Computed values

* slab model of the orthorhombic Pca21 ZrO2 (001) surface (free-standing, 6 cation layers), polar axis ∥ c, biaxial strain ε = -1.5%, 1 × (OH⁻ on the +P face, H⁺ on the −P face) added per 26 Å² surface cell: r2SCAN+rVV10 (remark: not checked against measurements) change from the bulk in the spacing between cation layers 1 and 2 (counted from the polarization's positive face) -3.4 %, change from the bulk in the spacing between cation layers 2 and 3 (counted from the polarization's positive face) -0.4 %, change from the bulk in the spacing between cation layers 3 and 4 (counted from the polarization's positive face) -0.4 %, change from the bulk in the spacing between cation layers 4 and 5 (counted from the polarization's positive face) 0.4 %, change from the bulk in the spacing between cation layers 5 and 6 (counted from the polarization's positive face) -0.9 %
* a free-standing (011) film of 5 cation layers cut from polar orthorhombic (Pmn21) HfO2, indexed on a 3.4 × 5.1 × 3.8 Å cell, with 2 H2O taken up on each face per 43 Å² cell, faces named by its polarization as cut: r2SCAN+rVV10 (remark: not checked against measurements; the film left that phase as it relaxed, and what it became depends on the search) change from the bulk in the spacing between cation layers 1 and 2 (counted from the polarization's positive face) 3.1 %, change from the bulk in the spacing between cation layers 2 and 3 (counted from the polarization's positive face) 3.5 %, change from the bulk in the spacing between cation layers 3 and 4 (counted from the polarization's positive face) 3.3 %, change from the bulk in the spacing between cation layers 4 and 5 (counted from the polarization's positive face) 2.9 %
* a free-standing (001) film of 8 cation layers cut from monoclinic (P21/c) Hf0.5Zr0.5O2, Hf and Zr in alternate planes, bare: r2SCAN+rVV10 (remark: this method missed its lab check) change from the bulk in the spacing between cation layers 1 and 2 (counted from the face with the higher vacuum level) 1.6 %, change from the bulk in the spacing between cation layers 2 and 3 (counted from the face with the higher vacuum level) 1.1 %, change from the bulk in the spacing between cation layers 3 and 4 (counted from the face with the higher vacuum level) 0.7 %, change from the bulk in the spacing between cation layers 4 and 5 (counted from the face with the higher vacuum level) 0.6 %, change from the bulk in the spacing between cation layers 5 and 6 (counted from the face with the higher vacuum level) 0.7 %, change from the bulk in the spacing between cation layers 6 and 7 (counted from the face with the higher vacuum level) 1.2 %